First-principles data

Sc₆Ir₅Pt (Cmmm), (010) slab, thickness t = 6.6 Å by DFT (LDA) (remark: doubtful: it includes the strain energy of another functional's geometry) -> surface energy 2.40 J/m²
LaZnNiGe₂ (I4̄m2), (100) slab, thickness t = 6.2 Å by DFT (LDA) (remark: doubtful: it includes the strain energy of another functional's geometry) -> surface energy 1.49 J/m²
TiPt₂Cu (P4/mmm), (110) slab, thickness t = 6.8 Å by TM (remark: doubtful: it includes the strain energy of another functional's geometry) -> surface energy 1.89 J/m²
RbNa₂Bi (Fm3̄m), (110) slab, thickness t = 16.9 Å by HISS (remark: doubtful: it includes the strain energy of another functional's geometry) -> surface energy 0.26 J/m²
Au₃In₃Sn (R3̄), (101̄1) slab, thickness t = 13.1 Å by DFT-r2SCAN -> surface energy 0.48 J/m²
TaRu (Cmmm), (100) slab, thickness t = 12.2 Å by HSEsol (remark: doubtful: it includes the strain energy of another functional's geometry) -> surface energy 3.51 J/m²
V₃C (Pnma), (010) slab, thickness t = 9.8 Å by HISS (remark: doubtful: it includes the strain energy of another functional's geometry) -> surface energy 2.94 J/m²
ordered Cd₀.₆Zn₀.₄S (C2), (100) slab, thickness t = 13.4 Å by DFT-r2SCAN -> surface energy 0.90 J/m²